Benchmark for Hf6Co23 (Fm-3m)

Net moment. Calculations give 1.141 μB/atom with r2SCAN+rVV10 and 1.15 μB/atom with r²SCAN. Experiment gives 0.523 μB (saturation moment per atom, Th6Mn23 type).